Simulation summary

compound  symmetry  case  functional  remark  formation energy with the Fermi level at midgap [eV]
ScInSe2  R3m  point defect v_Sc, in the growth limit that most favours this defect  r2SCAN+rVV10 with HSE06 band edges  -  0.39
gamma-BiBO  -  point defect O_i, in the growth limit that most favours this defect  r2SCAN with HSE06 band edges  further charges may be stable  2.94